First-principles data

Crystal  Space group  System  Theory  Remark  Specific surface energy [J/m^2]
Ca₂Pd₃Sb₂  C2/m  (1 0 0) facet, 14.9 Å thin film  HISS  doubtful: it includes the strain energy of another functional's geometry  0.75
Ir₂Rh₇  P3̄1m  (112̄0) facet, 9.3 Å thin film  r2SCAN+SOC  doubtful: it includes the strain energy of another functional's geometry  2.63
FePd₅Cu₆  Immm  (0 0 1) facet, 17.2 Å thin film  WC  doubtful: it includes the strain energy of another functional's geometry  1.90
HfMoGe  Pnma  (1 0 0) facet, 10.4 Å thin film  HSE06  doubtful: it includes the strain energy of another functional's geometry  2.97